{"formula": "W substituting for Mo at the (112)[1-10] symmetric tilt grain boundary in C11b MoSi2", "case": "1.22 solute atoms per nm²", "xc": "LAK + Landauer transport", "remark": "the same calculation in r2SCAN missed its lab check on pure metals' clean boundaries; the solute hardly binds there; the solute's site lies off the boundary plane; may not be converged; sensitive to the cell, as the crystal has few channels", "additional specific resistance due to the solute [fΩ m²]": 0.1, "resistance-area product [fΩ m²]": 16.4, "mean electron reflectivity [%]": 65.7, "Landauer conductance per unit area [×10¹⁵ S/m²]": 0.03992}